## In4Ga4S3Se5 [P3m1], +6.75% shear strain between [1-100] and [0001]
RPBE+D3 results
remark: doubtful: the cell's symmetry or starting geometry may have kept it from a lower structure
harmonic mean of the directional hole effective masses: 0.295 mₑ

## tetragonal barium zirconium titanium oxide Ba₃ZrTi₂O₉ [P4/mmm]
DFT-r2SCAN results
remark: doubtful
harmonic mean of the directional hole effective masses: 1.287 mₑ

## γ-SnF2 [P41212]
DFT-PBEsol results
harmonic mean of the directional hole effective masses: 1.711 mₑ

## InSc3O6 [Cm], +1.2% biaxial strain in the (010) plane
DFT-PBE results
harmonic mean of the directional hole effective masses: 2.957 mₑ
E_strained − E_unstrained: 2.941 meV/atom
direction-averaged in-plane stress σip (positive for tension): 3.385 GPa

## monoclinic zirconium titanium oxide ZrTiO₄ [Pc], +0.75% uniaxial deformation along [100]
DFT-PBE results
remark: doubtful
harmonic mean of the directional hole effective masses: 2.776 mₑ

## Na2MoO4 [Fd-3m], +1% uniaxial strain along [001], other dimensions held
DFT-r2SCAN results
harmonic mean of the directional hole effective masses: 8.147 mₑ
E_strained − E_unstrained: 0.449 meV/atom
axial stress under uniaxial loading (tensile positive): 1.054 GPa

## orthorhombic Cd₂ZnSeTe₂ [Imm2], (100)-plane biaxial strain: +3%
DFT-r2SCAN results
harmonic mean of the directional hole effective masses: 0.195 mₑ
E_strained − E_unstrained: 13.07 meV/atom
direction-averaged in-plane stress σip (positive for tension): 2.350 GPa

## PbSrHfSnO6 [Pmmm]
vdW-DF-cx results
remark: doubtful
harmonic mean of the directional hole effective masses: 1.524 mₑ

## ZrPtGe [F-43m]
SCAN results
harmonic mean of the directional hole effective masses: 0.360 mₑ
G_VRH: 79.18 GPa
Hill Young's modulus EH: 205.8 GPa
elastic modulus C11: 259.3 GPa
elastic modulus C12: 126.9 GPa

## wurtz-stannite Li₂CdSnS₄, (010)-plane biaxial strain: -1.5%
DFT-PBE results
harmonic mean of the directional hole effective masses: 0.801 mₑ
E_strained − E_unstrained: 2.432 meV/atom
direction-averaged in-plane stress σip (positive for tension): -1.032 GPa

## AlB3N4 [Imm2], at 3 GPa
rev-vdW-DF2 results
remark: doubtful
harmonic mean of the directional hole effective masses: 1.128 mₑ

## HfO2 [Pca21]
DFT-PBEsol results
harmonic mean of the directional hole effective masses: 1.901 mₑ

## orthorhombic In₂Ga₂SeTe₃ [Fmm2], (100)-plane biaxial strain: +1.5%
DFT-r2SCAN results
harmonic mean of the directional hole effective masses: 0.383 mₑ
E_strained − E_unstrained: 1.333 meV/atom
direction-averaged in-plane stress σip (positive for tension): 0.507 GPa

## monoclinic yttrium scandium gallium nitride YSc₄GaN₆ [Cm], at the lattice parameters of YSc₄InN₆
DFT-PBEsol results
harmonic mean of the directional hole effective masses: 0.395 mₑ

## trigonal Hf₂S₃Se [P3m1], (0001) plane strained biaxially by +3%, remaining dimensions unchanged
PBE+D3(BJ) results
harmonic mean of the directional hole effective masses: 0.387 mₑ
E_strained − E_unstrained: 17.81 meV/atom
direction-averaged in-plane stress σip (positive for tension): 4.408 GPa

## rhombohedral sodium lithium niobium oxide NaLiNb₂O₆ [R3], (112̄0)-plane biaxial strain: +0.75%
DFT-PBEsol results
harmonic mean of the directional hole effective masses: 2.671 mₑ
E_strained − E_unstrained: 0.738 meV/atom
direction-averaged in-plane stress σip (positive for tension): 1.648 GPa